First-principles data

Formula & Case & Functional & Remark & Result \\
\hline
amorphous SiO2 film surface with an areal OH density of 4.1/nm² & tetrakis(dimethylamido)hafnium adsorbed on a full inhibitor layer of tris(dimethylamino)(methyl)silane (bound by SiMe(NMe2)3 + H* → SiC5H15N2* + C2H7N; 1.4 per nm²), less one molecule per cell,, 1.45 nm² supercell & transition-state theory on ωB97M-V//r2SCAN+rVV10 & not checked against measurements; one patch of a glass that a learned potential made; the slab has a lower form; with estimated vibrations & Arrhenius activation energy of molecular desorption (250 °C) 1.14 eV; log10 of the rate constant of molecular desorption in s⁻¹ (150 °C) 5.5; log10 of the rate constant of molecular desorption in s⁻¹ (250 °C) 8.1; log10 of the rate constant of molecular desorption in s⁻¹ (350 °C) 9.8 \\
W (110), bare & methoxo(methyl)bis(methylcyclopentadienyl)hafnium adsorbed on a full inhibitor layer of butanethiol (bound by BuSH → C4H9* + S* + ½ H2; 2.7 per nm²), 1.48 nm² supercell & transition-state theory on r2SCAN+rVV10 & not checked against measurements; with estimated vibrations & Arrhenius activation energy of molecular desorption (250 °C) 0.80 eV; log10 of the prefactor of molecular desorption in s⁻¹ (250 °C) 18.8; log10 of the rate constant of molecular desorption in s⁻¹ (150 °C) 9.2; log10 of the rate constant of molecular desorption in s⁻¹ (250 °C) 11.1; log10 of the rate constant of molecular desorption in s⁻¹ (350 °C) 12.3 \\
amorphous Si3N4 with 4.3 NH2 and 4.3 NH per 100 Å² of surface & HfCl4 adsorbed on a full inhibitor layer of methanesulfonic acid (bound by MeSO3H + NH2* → CH3SO3* + NH3; 3.4 per nm²), 1.16 nm² supercell & transition-state theory on r2SCAN+rVV10 & not checked against measurements; one patch of a glass that a learned potential made; the slab has a lower form; with estimated vibrations & Arrhenius activation energy of molecular desorption (250 °C) 1.44 eV; log10 of the prefactor of molecular desorption in s⁻¹ (250 °C) 17.7; log10 of the rate constant of molecular desorption in s⁻¹ (150 °C) 0.6; log10 of the rate constant of molecular desorption in s⁻¹ (250 °C) 3.9; log10 of the rate constant of molecular desorption in s⁻¹ (350 °C) 6.1 \\
clean TiN(100) surface & MoO2Cl2 adsorbed on a full inhibitor layer of trimethoxy(phenyl)silane (bound by SiPh(OMe)3 → SiC8H11O2* + CH3O*; 1.1 per nm²), 1.78 nm² supercell & transition-state theory on optB88-vdW//r2SCAN+rVV10 & not checked against measurements; its electronic state is in doubt; with estimated vibrations & Arrhenius activation energy of molecular desorption (400 °C) 4.68 eV; log10 of the rate constant of molecular desorption in s⁻¹ (250 °C) -26.0; log10 of the rate constant of molecular desorption in s⁻¹ (400 °C) -15.9; log10 of the rate constant of molecular desorption in s⁻¹ (550 °C) -9.5 \\
bare Ru(0001) & bis(ethylcyclopentadienyl)ruthenium adsorbed on a full inhibitor layer of pentanenitrile (bound by BuCN → C5H8N* + ½ H2; 2.5 per nm²), 1.57 nm² cell & transition-state theory on rev-vdW-DF2//r2SCAN+rVV10 & not checked against measurements; with estimated vibrations & Arrhenius activation energy of molecular desorption (250 °C) 0.66 eV; log10 of the rate constant of molecular desorption in s⁻¹ (150 °C) 10.4; log10 of the rate constant of molecular desorption in s⁻¹ (250 °C) 11.9; log10 of the rate constant of molecular desorption in s⁻¹ (350 °C) 12.9 \\
amorphous Al2O3 film surface with an areal OH density of 7.2/nm² & bis(ethylbenzene)molybdenum adsorbed on a full inhibitor layer of butylphosphonic acid (bound by BuPO3H2 + OH* → PC4H10O3* + H2O; 5.4 per nm²), less one molecule per cell,, 1.11 nm² supercell & transition-state theory on rev-vdW-DF2//r2SCAN+rVV10 & not checked against measurements; crowded by its periodic images; one patch of a glass that a learned potential made; the reference layer relaxed to a lower form; the slab has a lower form; with estimated vibrations & Arrhenius activation energy of molecular desorption (250 °C) 0.73 eV; log10 of the rate constant of molecular desorption in s⁻¹ (150 °C) 9.7; log10 of the rate constant of molecular desorption in s⁻¹ (250 °C) 11.4; log10 of the rate constant of molecular desorption in s⁻¹ (350 °C) 12.5 \\
Mo (110), bare & tetrakis(dimethylamido)molybdenum adsorbed on a full inhibitor layer of aniline (bound by aniline → C6H6N* + ½ H2; 2.6 per nm²), less one molecule per cell,, 1.54 nm² supercell & transition-state theory on optB88-vdW//r2SCAN+rVV10 & not checked against measurements; its electronic state is in doubt; with estimated vibrations & Arrhenius activation energy of molecular desorption (250 °C) 0.98 eV; log10 of the rate constant of molecular desorption in s⁻¹ (150 °C) 6.9; log10 of the rate constant of molecular desorption in s⁻¹ (250 °C) 9.2; log10 of the rate constant of molecular desorption in s⁻¹ (350 °C) 10.7 \\
amorphous HfO2 film surface with an areal OH density of 6.7/nm² & methylsilane adsorbed, 1.19 nm² supercell & transition-state theory on optB88-vdW//r2SCAN+rVV10 & not checked against measurements; one patch of a glass that a learned potential made & Arrhenius activation energy of molecular desorption (250 °C) 0.53 eV; log10 of the rate constant of molecular desorption in s⁻¹ (150 °C) 9.3; log10 of the rate constant of molecular desorption in s⁻¹ (250 °C) 10.5; log10 of the rate constant of molecular desorption in s⁻¹ (350 °C) 11.3; log10 of the rate constant of molecular desorption in s⁻¹ (450 °C) 11.9 \\
Cu (111), bare & RuO4 adsorbed on a full inhibitor layer of 3-hexyne (bound by hexyne → C6H9* + ½ H2; 2.7 per nm²), 1.48 nm² supercell & transition-state theory on r2SCAN+rVV10 & not checked against measurements; the inhibitors move aside, over an unknown barrier; with estimated vibrations & Arrhenius activation energy of molecular desorption (250 °C) 3.47 eV; log10 of the prefactor of molecular desorption in s⁻¹ (250 °C) 17.0; log10 of the rate constant of molecular desorption in s⁻¹ (150 °C) -24.3; log10 of the rate constant of molecular desorption in s⁻¹ (250 °C) -16.4; log10 of the rate constant of molecular desorption in s⁻¹ (350 °C) -11.0 \\